DFT results

Compound  Theory  Remark  Result
BN/MgAl2Se4 vdW heterojunction  r2SCAN+rVV10 with HSE06 band edges  -  conduction-band edge of BN above that of MgAl2Se4 2.17 eV
InOBr/WSe2 vdW heterojunction  r2SCAN+rVV10 with HSE06 band edges  -  conduction-band edge of InOBr above that of WSe2 -0.750 eV
antimonene on MoTeSe  r2SCAN+rVV10 with HSE06 band edges  -  conduction-band edge of antimonene above that of MoTeSe 0.659 eV
ZrS3/phosphorene vdW heterojunction  r2SCAN+rVV10 with HSE06 band edges  -  conduction-band edge of ZrS3 above that of phosphorene -0.788 eV
InSe/BiOBr vdW heterojunction  r2SCAN+rVV10 with HSE06 band edges  -  conduction-band edge of InSe above that of BiOBr 0.774 eV
MoxW1−xS2 (x = 0.25)/HfSSe vdW heterojunction  r2SCAN+rVV10 with HSE06 band edges  -  conduction-band edge of Mo0.25W0.75S2 above that of HfSSe 0.859 eV
InOCl on CdI2  r2SCAN+rVV10 with HSE06 band edges  -  conduction-band edge of InOCl above that of CdI2 -0.948 eV
MoxW1−xSe2 (x = 0.25)/MoTe2 vdW heterojunction  r2SCAN+rVV10 with HSE06 band edges  -  conduction-band edge of Mo0.25W0.75Se2 above that of MoTe2 0.117 eV
PtSe2/MoSTe vdW heterojunction  r2SCAN+rVV10 with HSE06 band edges  -  conduction-band edge of PtSe2 above that of MoSTe -0.665 eV
CH/PtS2 vdW heterojunction  r2SCAN+rVV10 with HSE06 band edges  -  conduction-band edge of CH above that of PtS2 3.18 eV
WSeS/WSSe vdW heterojunction  r2SCAN+rVV10 with HSE06 band edges  -  conduction-band edge of WSeS above that of WSSe -0.659 eV
GaGeTe on PtS2  r2SCAN+rVV10 with HSE06 band edges  -  conduction-band edge of GaGeTe above that of PtS2 0.442 eV
ScOBr on HfSe2  r2SCAN+rVV10 with HSE06 band edges  -  conduction-band edge of ScOBr above that of HfSe2 1.48 eV
GeBi2Te4/WSTe vdW heterojunction  r2SCAN+rVV10 with HSE06 band edges  unreliable, as it has next to no gap  conduction-band edge of GeBi2Te4 above that of WSTe -1.64 eV
ZrS3/SnS vdW heterojunction  r2SCAN+rVV10 with HSE06 band edges  -  conduction-band edge of ZrS3 above that of SnS -1.52 eV
PbO/HfS3 vdW heterojunction  r2SCAN+rVV10 with HSE06 band edges  -  conduction-band edge of PbO above that of HfS3 2.61 eV
WSi2N4/ZrSe3 vdW heterojunction  r2SCAN+rVV10 with HSE06 band edges  -  conduction-band edge of WSi2N4 above that of ZrSe3 1.61 eV
ScOBr on antimonene  r2SCAN+rVV10 with HSE06 band edges  -  conduction-band edge of ScOBr above that of antimonene 0.113 eV
WTe2/MoTeS vdW heterojunction  r2SCAN+rVV10 with HSE06 band edges  unreliable, as it has next to no gap  conduction-band edge of WTe2 above that of MoTeS 1.01 eV
AlOCl on PdS2  r2SCAN+rVV10 with HSE06 band edges  -  conduction-band edge of AlOCl above that of PdS2 2.58 eV
PbI2/In2Se3-up vdW heterojunction  r2SCAN+rVV10 with HSE06 band edges  -  conduction-band edge of PbI2 above that of In2Se3-up 1.10 eV
SnSe/WS2 vdW heterojunction  r2SCAN+rVV10 with HSE06 band edges  -  conduction-band edge of SnSe above that of WS2 0.547 eV
AlOCl/CdI2 vdW heterojunction  r2SCAN+rVV10 with HSE06 band edges  -  conduction-band edge of AlOCl above that of CdI2 2.13 eV
BiOI/WSi2N4 vdW heterojunction  r2SCAN+rVV10 with HSE06 band edges  -  conduction-band edge of BiOI above that of WSi2N4 -1.83 eV